Simulation summary

With ωB97X-D3(BJ), we obtain for the reactant complex (RC) for the ligand-exchange reaction MoOCl₃ + Al(C₂H₅)₃ → MoO(C₂H₅)Cl₂ + Al(C₂H₅)₂Cl in the gas phase (doublet) a net spin population on the first reactant's atoms of 1.00.